At the PET-OMat-S (machine-learned potential) level, Ti₂NbMg (P4/mmm, #123) shows a formation energy of 0.1 eV per atom.